First-principles data

Crystal; Space group; Method; Result
rhombohedral BaCaCuAl; No. 160; r²SCAN+rVV10; "interband imaginary permittivity ε″ at 0.5 eV 60; interband imaginary permittivity ε″ at 0.75 eV 43; interband imaginary permittivity ε″ at 1 eV 31; interband imaginary permittivity ε″ at 1.25 eV 25; interband imaginary permittivity ε″ at 1.5 eV 20; interband imaginary permittivity ε″ at 2 eV 8.3"
monoclinic CuZn3O(PO4)2; No. 12; r2SCAN; magnetic moment 0.00 μ_B/atom